r²SCAN+rVV10 predicts that PhSH adsorbed on Si(100)-(2×1), with one H on each dimer atom (adsorbed without dissociation, 0.85/nm²) has a smallest interatomic distance between non-bonded adsorbate S and surface H atoms of 2.82 Å. r²SCAN+rVV10 predicts that H2S adsorbed on Ge(111), with one H on each top Ge atom (coverage 0.80 per nm², intact) has a smallest interatomic distance between non-bonded adsorbate S and surface H atoms of 2.94 Å and a largest-magnitude change in S-H bond length on adsorption (signed) of 0.002 Å. r²SCAN+rVV10 gives H2S adsorbed on β-Si3N4(0001) with 6.0 F and 6.0 NH per nm² (coverage 0.67 per nm², intact) a smallest interatomic distance between non-bonded adsorbate S and surface H atoms of 2.71 Å and a largest-magnitude change in S-H bond length on adsorption (signed) of 0.001 Å.